crystal & symmetry & system & theory & remark & result \\
\hline
tetragonal Cs2ZnSnTe4 & I-42m & neutral tellurium vacancy (VTe), Te-rich limit & r²SCAN+rVV10 & - & formation energy 1.30 eV \\
rhombohedral InSbTe2 & R3m & - & r²SCAN+rVV10 & - & mean atomic volume 32.7 Å³/atom \\
V2IrB2 & Pnnm & - & PBEsol & - & shear modulus G 153 GPa; E-modulus 393 GPa \\
triclinic Ge4SeS3 & P-1 & - & r²SCAN+D4 & - & formation enthalpy -0.27 eV/atom \\
Ti4GaSi7 & I-4m2 & (112) surface & r²SCAN & - & surface formation energy 1.80 J/m^2 \\
orthorhombic SrAu3 & Pnma & - & r²SCAN+rVV10 & - & particle elongation (Gibbs–Wulff construction) 1.08; flatness of the Wulff polyhedron 1.01; fractional area of the dominant set of symmetry-equivalent faces on the Wulff polyhedron 25 %; area-weighted mean surface energy from the Wulff construction 0.952 J/m^2; formation energy at a particle size of 5 nm -0.407 eV/atom; Wulff shape sphericity Ψ 0.96 \\
orthorhombic Na2MnCr2O6 & Cmcm & - & r²SCAN+U & - & mean atomic volume 10.9 Å³/atom \\
monoclinic Y2Fe2Ga2C & C2/m & - & r²SCAN & - & particle elongation (Gibbs–Wulff construction) 1.05; flatness of the Wulff polyhedron 1.217; fractional area of the dominant set of symmetry-equivalent faces on the Wulff polyhedron 24 %; area-weighted mean surface energy from the Wulff construction 1.45 J/m^2; formation energy at a particle size of 5 nm -0.257 eV/atom; Wulff shape sphericity Ψ 0.92 \\
orthorhombic PbBe15Se8S8 & Fmm2 & - & r²SCANh & - & computed energy band gap 1.95 eV \\
zircon-type YAsO4 & I41/amd & - & r²SCAN & - & formation enthalpy -2.61 eV/atom \\
rhombohedral DySiO & R-3m & - & r²SCAN & - & shear modulus G 72 GPa; E-modulus 179 GPa \\
cubic Cd4TeS3 & P-43m & - & r²SCAN & - & computed direct band gap 1.12 eV \\
CrTiTe4 & C2/m & - & r²SCAN+rVV10 & - & exfoliation energy without dispersion correction 5.5 meV/Å^2 \\
cubic In7GaP8 & F-43m & beryllium interstitial (Be_{i}) & the study of a defect (r²SCAN+rVV10, against HSE06's band edges) & - & defect formation energy for a midgap Fermi level, minimized over the allowed atomic chemical potentials 1.59 eV; midgap interstitial formation energy E_form relative to the elemental phase 1.51 eV \\
monoclinic rubidium tetratitanate (Rb2Ti4O9) & C2/m & - & G0W0 with the Bethe-Salpeter equation (from r²SCAN) & - & lowest direct excitonic transition energy from G₀W₀ and the Bethe–Salpeter equation 4.16 eV \\
monoclinic Ba2Ag2Te3 & C2/m & - & r²SCAN & another defect is cheaper & formation energy of the most stable exchange antisite pair 1.43 eV \\